Simulation summary

[DFT (r2SCAN)] monoclinic Al₃MoTi₄ [Cm], point defect Ti_Al× (next to 3 Al, 2 Mo and 7 Ti), 32-atom simulation cell, with respect to the elemental phases: defect formation energy = 0.8 eV
[r²SCAN+rVV10] rhombohedral C₃Cr₂NTi₂ [R-3m], point defect Ti_Cr×, 32-atom simulation cell, with respect to the elemental phases (remark: doubtful: the cells may be in different spin or electronic states, so their differences needn't come from the stated change): defect formation energy = -2.5 eV
[hybrid DFT (HSE06)] tetragonal Mo₃Si₄ [I4/mmm], point defect Mo_Si× (10-fold site), 35-atom supercell, Mo-rich conditions (remark: doubtful: it includes the strain energy of another functional's geometry): defect formation energy = 2.0 eV
[SCAN+rVV10] cubic Fe₇GaN₂ [Fm-3m], point defect v_N×, 40-atom simulation cell, with respect to the elemental phases (remark: doubtful: it includes the strain energy of another functional's geometry): defect formation energy = 1.2 eV